Calculated properties

| Crystal | Space group | Case | Method | Result | experiment |
|---|---|---|---|---|---|
| MoS3 | Imma | neutral Mo-on-S antisite (2-fold site), 32-atom cell | PBE | density of states N(E) averaged over approximately E<sub>F</sub> ± 0.4 eV 0.536 states/eV per atom | - |
| MoPI | P63mc | sheet, 4 layers | r²SCAN+rVV10 | density of states N(E) averaged over approximately E<sub>F</sub> ± 0.2 eV 0.369 states/eV per atom | - |
| SiGeN2O | P21 | - | PBEsol | calculated density 3.730 g/cm3; average nearest-neighbour interatomic distance 1.698 Å; a-axis lattice constant 5.370 Å; cell parameter along the b axis 4.987 Å; c lattice constant 5.386 Å; angle between the a and c axes of the conventional cell 116.7 ° | - |
| HfN<sub>3</sub>NbTi | No. 44 | neutral vacancy on the hafnium sublattice (V<sub>Hf</sub>), supercell of 30 atoms | r²SCAN | density of states N(E) averaged over approximately E<sub>F</sub> ± 0.4 eV 0.344 states/eV per atom | - |
| wurtzite BeO | P63mc | neutral O vacancy, 36-atom cell, Be-rich | MACE-MPA-0 (machine-learned potential) | formation energy E<sub>f</sub> 2.20 eV | - |
| O<sub>2</sub>Ti | No. 227 | nitrogen incorporated on the oxygen sublattice (N<sub>O</sub>), 1/16 substitution | PBE+U | cell spin magnetic moment 1 Bohr magnetons; largest local magnetic moment (spin contribution) 0.826 Bohr magnetons | - |
| (11-20) 9R-SZn surface | - | thickness t = 3.8 Å | HSE06 | E<sub>vac</sub> − E<sub>VBM</sub> 6.92 eV | SZn (phase not stated): ionisation energy 7.5 eV |
| (100) C<sub>2</sub>GeSi<sub>3</sub> surface | No. 119 | thickness t = 9.8 Å | PBEsol | WF 4.52 eV | - |